DFT results

At the DFT-PBEsol level, Ag3InP2O8 (C2/m) shows an enthalpy of formation of -1.52 eV per atom.